Calculated properties

Calculations on the second transition state in the aqueous cleavage of the Si-Si bond of SiH(SiH3)F-SiH3 (a cluster model of silicon) by acid hydrolysis with H3O⁺ (3 further explicit waters, etchant at 1 mol/L, associative path; at this point: Si-Si breaks and 2 H transfers) with ωB97M-V/SMD//B3LYP-D4 yield a Si-Si Wiberg bond order (bond to the leaving group) of 0.36, an intrinsic atomic orbital charge on the central Si of 1.14 e and an intrinsic atomic orbital charge on the leaving Si of -0.10 e.
With ωB97M-V/SMD//B3LYP-D4, we obtain for the transition state in the aqueous oxidation of the Si-Si bond of SiH3-SiH3 (a cluster model of silicon) by Cl2 (3 further explicit waters, etchant at 1 mol/L, one-step oxidation; at this point: Si-O forms, Si-Cl forms, Si-Si breaks, Cl-Cl breaks and 2 H transfers) a Si-Si Wiberg bond order (bond to the leaving group) of 0.79, an intrinsic atomic orbital charge on the central Si of 0.51 e, an intrinsic atomic orbital charge on the leaving Si of 0.33 e and a Si-O Wiberg bond order (forming bond) of 0.11.
Calculations on the first transition state in the aqueous cleavage of the Si-Si bond of SiH2-Si on an edge of a ten-atom cage cut from silicon and capped with H, as on a (100) face (a cluster model of silicon) by water (helped by NH3) (3 further explicit waters, etchant at 1 mol/L, direct path with no adduct; at this point: Si-O forms, Si-Si breaks and H transfer) with ωB97M-V/SMD//B3LYP-D4 yield a Si-Si Wiberg bond order (bond to the leaving group) of 0.75, an intrinsic atomic orbital charge on the central Si of 0.51 e, an intrinsic atomic orbital charge on the leaving Si of -0.10 e and a Si-O Wiberg bond order (forming bond) of 0.33.